DFT results

At the r2SCAN meta-GGA level, Au2Pt5La5 [#12] shows an energy of formation of -1.1 eV per atom.

According to r2SCAN meta-GGA, Ca2RhPd3Ga4 [P-4m2] has a shear modulus of 26.3 GPa, a Young's modulus of 72.6 GPa, a Poisson ratio of 0.38, a density of 7.00 g/cm³, a hydrostatic bulk modulus of 101 GPa and a universal anisotropy index of 0.39.